When the hafnium nickel silicide HfNi2Si2 (#139) is calculated with HSE06, the enthalpy of formation is -0.8 eV atom⁻¹. We ran PBEsol on MgCaSrPAs (#36) and found that its enthalpy of formation is -1.1 eV atom⁻¹. When Al4N3P (P-43m) is calculated with PBEsol, the enthalpy of formation is -1.0 eV atom⁻¹. When the cadmium strontium tungsten oxide Cd2SrWO6 (#12) is calculated with SCAN+rVV10, the enthalpy of formation is -2.1 eV atom⁻¹. We ran SevenNet-0 (machine-learned potential) on B3GaSb4 (#156) and found that its enthalpy of formation is 0.3 eV atom⁻¹. When the cesium rubidium thallium bromide Cs2Rb2TlBr5 (#5) is calculated with MACE-MPA-0 (machine-learned potential), the enthalpy of formation is -1.7 eV atom⁻¹. We ran mBEEF on the platinum tin antimonide Pt6SnSb (#225) and found that its enthalpy of formation is -0.3 eV atom⁻¹. When ordered Cs0.6Li0.4I (#44) is calculated with r²SCAN+D3(BJ) (remark: doubtful: it includes the strain energy of another functional's geometry), the enthalpy of formation is -1.8 eV atom⁻¹. We ran PBEsol on KInO2 (Pna21) and found that its enthalpy of formation is -1.5 eV atom⁻¹. We ran r2SCAN on Sc3PtZn3Si2 (P-62m) and found that its enthalpy of formation is -0.8 eV atom⁻¹. When Al3BN3P (#156) is calculated with HSE06 (remark: doubtful: it includes the strain energy of another functional's geometry), the enthalpy of formation is -1.2 eV atom⁻¹. We ran r²SCAN+D3(BJ)-ATM on Cs2Na2OIBr (I4mm) and found that its enthalpy of formation is -1.7 eV atom⁻¹. When Ni8AgAu (P2/m) is calculated with BEEF-vdW, the enthalpy of formation is 0.2 eV atom⁻¹. We ran MACE-MPA-0 (machine-learned potential) on ordered Mg0.25Zn0.75O (#6) and found that its enthalpy of formation is -1.9 eV atom⁻¹. When the indium aluminum gallium nitride In4AlGaN6 (#6) is calculated with PBEsol, the enthalpy of formation is -0.3 eV atom⁻¹. We ran r2SCAN on BeCd3S3Te (#160) and found that its enthalpy of formation is -0.8 eV atom⁻¹. When Au3GeBi2 (I4/mmm) is calculated with OFR2, the enthalpy of formation is 0.1 eV atom⁻¹. We ran AM05 on AlSiS3 (#162) (remark: doubtful: it includes the strain energy of another functional's geometry) and found that its enthalpy of formation is -0.7 eV atom⁻¹. We ran LDA on AuPd2Sn (I-4m2) and found that its enthalpy of formation is -0.4 eV atom⁻¹. When Ta2TiCN2 (#164) is calculated with PET-OMAD-S (machine-learned potential), the enthalpy of formation is -1.3 eV atom⁻¹. When the lutetium scandium zirconium phosphide Lu2ScZrP4 (#10) is calculated with r2SCAN, the enthalpy of formation is -1.7 eV atom⁻¹. When cadmium cyanamide (#122) is calculated with r2SCAN, the enthalpy of formation is 0.0 eV atom⁻¹. When Cd2Cs4Se3S (#8) is calculated with HSE06, the enthalpy of formation is -1.1 eV atom⁻¹. When the vanadium copper silicide V2CuSi (#123) is calculated with r2SCAN, the enthalpy of formation is -0.3 eV atom⁻¹.